r2SCAN on HSE06 geometries predicts that Sn on Si's site next to interstitial Si in diamond cubic Si (Fd-3m) (charge +1, spin 1/2, about Cs symmetry, nucleus: Si with 4 Si at 2.35 to 2.44 Å and 1 Sn at 2.68 Å, 2.43 Å from the atom with the most spin, mean of 2 alike) (remark: this charge is never the stable one; the isotropic part lacks core polarization) has an isotropic hyperfine constant a(²⁹Si) of -39.8 MHz and an anisotropic ²⁹Si hyperfine constant b (A∥ = a + 2b) of -2.95 MHz.